Computed values

HSE06-D3(BJ)//r2SCAN+rVV10 run on amorphous SiO2 with 4.1 OH per nm², reaction O-[C3H9Si]* + HfCp2Cl2 → O-Hf(C5H5)2Cl* + [C3H9Si]Cl (HfCp2Cl2 = dichlorobis(cyclopentadienyl)hafnium) at a full inhibitor layer of (dimethylamino)trimethylsilane (bound by SiMe3(NMe2) + H* → SiC3H9* + C2H7N; 2.8 per nm²), less one molecule per cell,, 1.45 nm² cell (remark: not checked against measurements; a higher saddle may lie on the way; one patch of a glass that a learned potential made; the slab has a lower form) finished: transition-state energy referenced to the reactants at infinite separation = 2.38 eV, activation energy from the adsorbed state = 3.33 eV
rev-vdW-DF2 run on chlorine-terminated Si(001) 2×1 surface, band of the Si-Cl stretch of Cl bonded to Si (mixed with the Si-Si stretch of Si bonded to three Cl and Si; one mode per cell) at the reacting site after the step SiCl2(g) + Cl* → SiCl3* (at a surface Si atom), supercell cross-section 2.4 nm² (remark: not checked against measurements; the product may have lower forms) finished: integrated IR absorption intensity per cell, polarised along the surface normal = 2.9 km/mol
HSE06 ΔSCF on r2SCAN geometries run on amorphous InGaZnO4 (cooled at 270 K/ps), random atom, defect-free (remark: not checked against measurements; a learned potential made the glass) finished: O 1s XPS binding-energy shift from the element's mean in the defect-free film (64-site average) = 0.04 eV, minimum ΔE_B(O 1s) over 64 sites, referenced to the mean for O in the defect-free film = -1.15 eV, O 1s core-level shift (CLS) from the mean O 1s BE of the defect-free film, maximum across 64 sites = 1.21 eV, 1σ of the O 1s CLS (N = 64 sites) = 0.46 eV, average O 1s binding energy of the 3 sites bonded to 2 Ga and 1 Zn minus the average for O in the defect-free film = 0.28 eV, mean O 1s core-level binding-energy shift over the 4 sites bonded to 3 Ga (relative to the O mean in the defect-free film) = 0.42 eV
r2SCAN+rVV10 run on Pca2_1 Hf₀.₅Zr₀.₅O₂ (001) slab in vacuum (2 cation layers), in-plane cell relaxed, areas from the as-cut cell, no adsorbates, polar axis along [001], Hf and Zr on alternating planes, faces identified by the as-cut polarization (remark: not checked against measurements; the film left that phase as it relaxed, and what it became depends on the search) finished: lower principal in-plane strain from the bulk's lattice (positive if tensile) = -10.33 %, higher principal in-plane strain from the bulk's lattice (positive if tensile) = 8.21 %, energy gained by relaxing the in-plane lattice = 498.5 meV per cation